DFT results

formula; system; theory; remark; core-level Cl 2p3/2 binding energy (from the vacuum level of the adsorbate-free surface, calibrated to one measured line) [eV]
bare m-ZrO2(-111) surface; Cl atom (bonded to 2 Zr of the surface) of reacted SiCl4 (split into Cl3Si (on O and Zr) and Cl (on Zr)), coverage 0.75 per nm²; r2SCAN ΔSCF on r2SCAN+rVV10 geometries; "its lab check passed, but had no case like this; other products may be lower"; 203.27
amorphous SiO2 with 4.1 OH per nm²; "Cl atom (in AlCl2; bonded to Al; accepting 2 H bonds from O) of the adsorbed product of the step O-H* + AlCl3 → O-AlCl2* + HCl, coverage 0.69 per nm²"; PBEsol ΔSCF on r2SCAN+rVV10 geometries; "its lab check passed, but had no case like this; one small patch, and a learned potential made the glass; the surface is metastable, as it has a lower form; the product may have lower forms"; 205.47